Crystal	Symmetry	Case	Theory	Remark	Result
TiNbRu2	P4/mmm, tetragonal	(110) facet, 8.6 Å slab	RPBE	-	vacuum work function 3.97 eV
ordered Al0.5InGa0.5O3	P-6m2, hexagonal	zinc substitutional on indium (Zn_In), 1 out of 6	LDA	doubtful: it includes the strain energy of another functional's geometry	substitution energy E_sub 2.39 eV